Compound & Space group & Case & Theory & Volume [Å³ per atom] \\
\hline
La2NiSb & Pnma & +1% uniaxial strain along [001] & HSE06 & 27.8 \\
C2Cl4N3P & Cmcm & at 2 GPa & r2SCAN+D3(BJ) & 17.3 \\